Calculated properties

## La2InTe (Pmmm)
r2SCAN+rVV10 results
reflectance (450 nm): 31 %
reflectance (550 nm): 36 %
reflectance (633 nm): 41 %
reflectance (650 nm): 41 %

## NiCo2F6 (P4_2/mnm)
r2SCAN+U results
distance to the next valence band of its spin: 0.00 eV

## LiCuNpO4 (Imma)
r2SCAN+U results
sizes of spin moments (with spin-orbit coupling, Np): 0.92 μB
net spin moment (with spin-orbit coupling): 0.95 μB per formula unit

## IrPdPt6 (P4/mmm)
DFT (r2SCAN) results
nearest neighbours (Ir–Pt): 2.76 Å
nearest neighbours (Pt–Pt): 2.76 Å
nearest neighbours (Pd–Pt): 2.78 Å